Calculated properties

* AgCu2VSe4 (space group P-42m, tetragonal), neutral silver-on-vanadium antisite (Ag_V), 32-atom cell: r2SCAN meta-GGA (remark: doubtful: the moment doesn't fit the electron count, so bands are partly filled on this k-mesh) net spin magnetic moment per cell 3.223 μ_B, maximum site-projected spin moment 0.298 μ_B